A surface Si atom (bonded to 3 N, and to Cl of the adsorbate; 0.3 Å below the adsorbate-free surface's top heavy atom; one of 3 alike) beside intact adsorbed HfCl4 on adsorbate-free β-Si₃N₄(0001) (coverage 0.67 per nm²) was studied in HSE06 ΔSCF on r2SCAN+rVV10 geometries (remark: its lab check passed, but had no case like this; the surface is metastable, as it has a lower form; partly dissociated, with a bond stretched by over 18%), where its Si 2p3/2 core-level binding energy (CLBE, from the surface's pre-adsorption vacuum level, aligned to one measured peak) equals 107.63 eV and its Si 2p3/2 binding energy shift relative to the substrate peak equals 0.82 eV.

Within r2SCAN ΔSCF on r2SCAN+rVV10 geometries, a surface Si atom (bonded to 3 Si, and to N of the adsorbate; 2.0 Å below the adsorbate-free surface's top heavy atom) beside intact adsorbed imidazole on 2×1-reconstructed Si(100) slab with both atoms of every dimer singly Cl-terminated (coverage 0.85 per nm²) (remark: a bond of the surface opens) is found to have a Si 2p3/2 core-level binding energy (CLBE, from the surface's pre-adsorption vacuum level, aligned to one measured peak) of 105.94 eV, a Si 2p3/2 binding energy shift relative to the substrate peak of 1.02 eV, a Si 2p3/2 initial-state shift vs. the substrate line of 0.79 eV and a final-state (screening) contribution to the Si 2p3/2 binding energy shift from the substrate line of 0.23 eV.

Within PBEsol ΔSCF on r2SCAN+rVV10 geometries, a Si atom (bonded to 3 Cl, and to Ti of the surface) of intact adsorbed Si2Cl6 on TiN(100) (clean surface) (coverage 0.86 per nm²) (remark: its lab check passed, but had no case like this; partly dissociated, with a bond stretched by over 18%) is found to have a Si 2p3/2 BE (vs. EF, one-point calibration to experiment) of 101.65 eV.

Within PBEsol ΔSCF on r2SCAN+rVV10 geometries, a surface Si atom (bonded to 3 Co and 2 Si, and to Cl of the adsorbate; level with the adsorbate-free surface's top heavy atom) beside reacted InCl3 (split into Cl2In (on Co and Si) and Cl (on Co and Si)) on bare CoSi₂(111) slab whose topmost trilayer is Si–Co–Si (coverage 0.91 per nm²) (remark: its lab check passed, but had no case like this; other products may be lower) is found to have a Si 2p3/2 BE (vs. EF, one-point calibration to experiment) of 99.82 eV and a Si 2p3/2 binding energy shift relative to the substrate peak of 0.24 eV.

Within PBEsol ΔSCF on r2SCAN+rVV10 geometries, a surface Si atom (bonded to O and 2 C, and to F of the adsorbate; 1.5 Å below the adsorbate-free surface's top heavy atom) beside reacted F2 (split into F (on Si) and CH3F (with CH3 from the slab, with no bond to the surface)) on (101) surface of α-cristobalite SiO₂ bearing 2.4 trimethylsiloxy and 2.4 OH groups per square nanometer (coverage 0.61 per nm²) (remark: its lab check passed, but had no case like this; one of several forms of this termination; other products may be lower) is found to have a Si 2p3/2 core-level binding energy (CLBE, from the surface's pre-adsorption vacuum level, aligned to one measured peak) of 106.80 eV and a Si 2p3/2 binding energy shift relative to the substrate peak of -0.78 eV.

Within r2SCAN ΔSCF on r2SCAN+rVV10 geometries, a Si atom (bonded to H and 3 Cl, and to O of the surface) of intact adsorbed SiHCl3 on amorphous InGaZnO4 with 6.9 OH per nm² (coverage 0.86 per nm²) (remark: its lab check passed, but had no case like this; one small patch, and a learned potential made the glass; the surface is metastable, as it has a lower form; at best metastable, as a reacted form is lower; a bond of the surface opens) is found to have a Si 2p3/2 core-level binding energy (CLBE, from the surface's pre-adsorption vacuum level, aligned to one measured peak) of 107.28 eV.

Within r2SCAN ΔSCF on r2SCAN+rVV10 geometries, a Si atom (in C3H10NSi; bonded to N and 3 C) of reacted SiMe3(NHSiMe3) (split into C3H9Si (on O) and C3H10NSi (on Hf)) on bare monoclinic-phase HfO₂ (1̄11) substrate (coverage 0.76 per nm²) (remark: its lab check passed, but had no case like this; other products may be lower) is found to have a Si 2p3/2 core-level binding energy (CLBE, from the surface's pre-adsorption vacuum level, aligned to one measured peak) of 105.14 eV.

A surface Si atom (bonded to H, Si and 4 Ti; level with the adsorbate-free surface's top heavy atom) beside reacted trisilylamine (split into H8NSi3 (on Si and Ti) and H (on Si and Ti)) on clean C54-TiSi₂(001) slab (coverage 0.64 per nm²) was studied in PBEsol ΔSCF on r2SCAN+rVV10 geometries (remark: its lab check passed, but had no case like this; the thin slab distorts; the surface is metastable, as it has a lower form; other products may be lower), where its Si 2p3/2 BE (vs. EF, one-point calibration to experiment) equals 99.63 eV and its Si 2p3/2 binding energy shift relative to the substrate peak equals 0.47 eV.

A Si atom (bonded to 3 N, and to 2 Rh of the surface) of intact adsorbed SiH(NMe2)3 on bare Rh(111) slab (coverage 1.01 per nm²) was studied in RPBE ΔSCF on r2SCAN+rVV10 geometries (remark: its lab check passed, but had no case like this; partly dissociated, with a bond stretched by over 18%; at best metastable, as a reacted form is lower), where its Si 2p3/2 BE (vs. EF, one-point calibration to experiment) equals 100.36 eV.

A Si atom (bonded to 2 H, and to O of the surface) of intact adsorbed SiH2 on a-Al₂O₃ (7.2 OH/nm²) (coverage 0.90 per nm²) was studied in r2SCAN ΔSCF on r2SCAN+rVV10 geometries (remark: its lab check passed, but had no case like this; one small patch, and a learned potential made the glass; the surface is metastable, as it has a lower form; at best metastable, as a reacted form is lower; a bond of the surface opens), where its Si 2p3/2 core-level binding energy (CLBE, from the surface's pre-adsorption vacuum level, aligned to one measured peak) equals 105.11 eV.

A surface Si atom (bonded to 2 Si and Ge, and to O of the adsorbate; 1.3 Å below the adsorbate-free surface's top heavy atom) beside reacted N2O (split into N2 (with no bond to the surface) and O (on Si)) on Si0.5Ge0.5(100)-(2×1), with one H on each dimer atom (coverage 0.82 per nm²) was studied in HSE06 ΔSCF on r2SCAN+rVV10 geometries (remark: one random arrangement of the alloy; other products may be lower), where its Si 2p3/2 core-level binding energy (CLBE, from the surface's pre-adsorption vacuum level, aligned to one measured peak) equals 104.83 eV and its Si 2p3/2 binding energy shift relative to the substrate peak equals 0.83 eV.

Within RPBE ΔSCF on r2SCAN+rVV10 geometries, a surface Si atom (bonded to 4 Ni and Si, and to Cl of the adsorbate; level with the adsorbate-free surface's top heavy atom; one of 3 alike) beside reacted GeCl4 (split into Cl3Ge (on Ni and Si) and Cl (on Si)) on bare Pnma-NiSi(010) (shortest cell edge along b) (coverage 0.89 per nm²) (remark: its lab check passed, but had no case like this; the thin slab distorts; the surface is metastable, as it has a lower form; other products may be lower) is found to have a Si 2p3/2 BE (vs. EF, one-point calibration to experiment) of 99.97 eV and a Si 2p3/2 binding energy shift relative to the substrate peak of 0.30 eV.

Within PBEsol ΔSCF on r2SCAN+rVV10 geometries, a Si atom (bonded to H and 3 C) of intact adsorbed SiHMe3 on Ir(111) with a quarter monolayer of O adsorbed at fcc hollows in a (2×2) pattern (coverage 0.98 per nm²) (remark: its lab check passed, but had no case like this; at best metastable, as a reacted form is lower) is found to have a Si 2p3/2 BE (vs. EF, one-point calibration to experiment) of 100.05 eV.

Within r2SCAN ΔSCF on r2SCAN+rVV10 geometries, a Si atom (bonded to 4 O) of gaseous tris(tert-butoxy)(hydroxy)silane (Si(OH)(OtBu)3) (isolated molecule) is found to have a binding energy Eb of the silicon 2p3/2 level with respect to the vacuum level on a scale anchored to one measured peak of 107.49 eV, a Si 2p3/2 CLS relative to Si coordinated to 4 H in an isolated SiH₄ molecule of 0.39 eV, an initial-state contribution to the Si 2p3/2 core-level shift relative to Si bonded to 4 H in gas-phase SiH₄ of 0.69 eV and a Si 2p3/2 BE shift due to final-state effects, referenced to Si with 4 bonded H neighbors in SiH₄ vapor of -0.30 eV.

Within HSE06 ΔSCF on r2SCAN+rVV10 geometries, a Si atom (in C3H9Si; bonded to 3 C, and to O of the surface) of reacted SiMe3Cl (split into C3H9Si (on O) and Cl (on Ti)) on bare anatase-phase TiO₂ (101) substrate (coverage 0.86 per nm²) (remark: its lab check passed, but had no case like this; other products may be lower) is found to have a Si 2p3/2 core-level binding energy (CLBE, from the surface's pre-adsorption vacuum level, aligned to one measured peak) of 106.35 eV.

Within r2SCAN ΔSCF on r2SCAN+rVV10 geometries, a Si atom (bonded to 3 H and N; Si-N 1.73 Å; one of 2 alike) of intact adsorbed trisilylamine on O-covered Mo(110) (0.50 ML, threefold sites, 2×1) (coverage 0.89 per nm²) (remark: its lab check passed, but had no case like this; at best metastable, as a reacted form is lower) is found to have a Si 2p3/2 BE (vs. EF, one-point calibration to experiment) of 101.06 eV.

Within r2SCAN ΔSCF on r2SCAN+rVV10 geometries, a Si atom (bonded to O and 3 C) of intact adsorbed SiMe3(OMe) on bare Ru(0001) slab (coverage 0.99 per nm²) (remark: its lab check passed, but had no case like this; the hole is probably overscreened in this small cell) is found to have a Si 2p3/2 BE (vs. EF, one-point calibration to experiment) of 101.35 eV.

A surface Si atom (bonded to H and 2 C, and to O of the adsorbate; 0.3 Å above the adsorbate-free surface's top heavy atom) beside adsorbed atomic O on (0001)-oriented 4H-SiC with all top-layer Si atoms capped 1:1 by H (coverage 1.02 per nm²) was studied in r2SCAN ΔSCF on r2SCAN+rVV10 geometries (remark: at best metastable, as a reacted form is lower; a bond of the surface opens), where its Si 2p3/2 core-level binding energy (CLBE, from the surface's pre-adsorption vacuum level, aligned to one measured peak) equals 105.71 eV, its Si 2p3/2 binding energy shift relative to the substrate peak equals 0.08 eV, its Si 2p3/2 initial-state shift vs. the substrate line equals -0.38 eV and its final-state (screening) contribution to the Si 2p3/2 binding energy shift from the substrate line equals 0.46 eV.

A Si atom (bonded to 2 H and 2 N) of gaseous bis(tert-butylamino)silane (SiH2(NHtBu)2) (isolated molecule) was studied in HSE06 ΔSCF on r2SCAN+rVV10 geometries, where its binding energy Eb of the silicon 2p3/2 level with respect to the vacuum level on a scale anchored to one measured peak equals 106.31 eV and its Si 2p3/2 CLS relative to Si coordinated to 4 H in an isolated SiH₄ molecule equals -0.79 eV.